First-principles data

r2SCAN predicts that rhombohedral Sc<sub>2</sub>Zr<sub>2</sub>Ir<sub>3</sub> (space group R-3m) has a R(450 nm) of 40 %, a R(550 nm) of 50 %, a R(633 nm) of 53 % and a R(650 nm) of 53 %.

r2SCAN predicts that tetragonal Mg<sub>4</sub>Pd<sub>5</sub>Pt<sub>4</sub> (space group I4/m) has an atomic volume of 15.3 Å³ per atom.

HSE06 gives CaAu2BiSb (space group P21/m) a computed VBM–CBM gap of 0.00 eV.

r2SCAN+rVV10 gives rhombohedral RbBiBe<sub>2</sub>Cl<sub>8</sub> (space group R-3) a centroid of the occupied Cl 3p PDOS (E<sub>VBM</sub> = 0) of -1.95 eV.

r2SCAN+U predicts that monoclinic V<sub>2</sub>O<sub>2</sub>F<sub>3</sub> (space group Cc) has a splitting between the top valence band and the next same-spin band of 0.00 eV.

r2SCAN gives tetragonal NiPdAg (space group P4/nmm) a Ni 3d PDOS per atom integrated over occupied states of 8.8, a DOS-weighted average of E − E<sub>F</sub> over occupied Ni 3d states of -1.98 eV, a Pd 4d PDOS per atom integrated over occupied states of 9.4, a DOS-weighted average of E − E<sub>F</sub> over occupied Pd 4d states of -2.66 eV, an Ag 4d PDOS per atom integrated over occupied states of 9.9 and a DOS-weighted average of E − E<sub>F</sub> over occupied Ag 4d states of -4.62 eV.

r2SCAN+rVV10 gives monoclinic Sr<sub>2</sub>AuAs<sub>2</sub> (space group C2/m) a CIELAB lightness of 69, a redness (a*) of 0.00, a CIELAB b* (+ yellow, − blue) of -3 and a metric chroma C*<sub>ab</sub> of 3.

r2SCAN gives cubic BaCa<sub>3</sub> (space group Pm-3m) a barium electric field gradient (V<sub>zz</sub>) of 0.00 ×10²¹ V/m², a calcium electric field gradient (V<sub>zz</sub>) of -0.53 ×10²¹ V/m², an EFG asymmetry (Ca) of 0.00, a Ca quadrupolar coupling magnitude of 0.520 MHz and a highest pure quadrupole resonance frequency of calcium of 0.111 MHz.

r2SCAN gives V3CrMn2 (space group P4/mmm) a partial DOS of V 3d states at E<sub>F</sub> per eV and V atom of 0.37, a partial DOS of Cr 3d states at E<sub>F</sub> per eV and Cr atom of 0.21 and a partial DOS of Mn 3d states at E<sub>F</sub> per eV and Mn atom of 0.25.

r2SCAN gives hexagonal La<sub>2</sub>Ga<sub>3</sub>Si (space group P-6m2) an unscreened free-carrier plasma energy ħω_p of 3.83 eV, a lowest principal unscreened plasma frequency of 3.11 eV, a lowest plasmon energy ħω_pl of 13.23 eV, an opaque-surface solar absorptance α<sub>sol</sub> of 49 %, a daylight transmittance of a 10 nm film of 25 % and a bandwidth of hyperbolic dispersion of 0.00 eV.

r2SCAN+U+rVV10 gives orthorhombic NaFeCl<sub>4</sub> (space group P2<sub>1</sub>2<sub>1</sub>2<sub>1</sub>) an elastic stiffness C11 of 29.3 GPa, an elastic stiffness C12 of 12.4 GPa, an elastic stiffness C13 of 11.2 GPa, an elastic stiffness C22 of 26.3 GPa, an elastic stiffness C23 of 10.4 GPa and an elastic stiffness C33 of 24.5 GPa.

r2SCAN predicts that orthorhombic NiAl<sub>6</sub> (space group Cmcm) has an interband ε<sub>2</sub> at 3 eV of 14 and an interband ε<sub>2</sub> at 5 eV of 4.5.

r2SCAN gives tetragonal Sc<sub>4</sub>IrZn<sub>3</sub> (space group P4/mmm) an unscreened free-carrier plasma energy ħω_p of 4.52 eV, a lowest principal unscreened plasma frequency of 4.22 eV, a lowest plasmon energy ħω_pl of 13.25 eV, a −Re(ε)/Im(ε) at a wavelength of 633 nm of 0.11, an opaque-surface solar absorptance α<sub>sol</sub> of 47 % and a daylight transmittance of a 10 nm film of 32 %.

r2SCAN predicts that orthorhombic CaSn<sub>2</sub>O<sub>2</sub>(PO<sub>4</sub>)<sub>2</sub> (space group Fddd) has an elastic stiffness C44 of 54.3 GPa, an elastic stiffness C55 of 50.1 GPa and an elastic stiffness C66 of 90.5 GPa.

r2SCAN+rVV10 predicts that Ba6AgN2 (space group C2/m) has a Drude plasma frequency of 1.47 eV, a r.m.s. Fermi speed of 2.95 ×10⁵ m/s, a ρ<sub>0</sub> × λ of 71.1 ×10⁻¹⁶ Ω m², a plasma frequency along the direction where it is lowest of 0.96 eV, a largest intraband plasma frequency of 1.84 eV and a resistivity × MFP along the best axis of 46.3 ×10⁻¹⁶ Ω m².

r2SCAN+rVV10 shifted to the HSE06 gap gives rhombohedral Rb<sub>3</sub>CuS<sub>2</sub> (space group R-3c) a lowest photon energy with direct absorption coefficient α<sub>dir</sub> ≥ 1 μm⁻¹ of 3.90 eV, a computed energy difference ΔE (absorption onset minus band gap) of 0.78 eV, a lowest photon energy with direct absorption coefficient α<sub>dir</sub> ≥ 10 μm⁻¹ of 4.31 eV, an optical absorption coefficient for vertical transitions at a wavelength of 589 nm of 0.00 per μm and a maximum theoretical PV efficiency for a 0.5-micrometer-thick absorber (direct absorption only) of 0.5 %.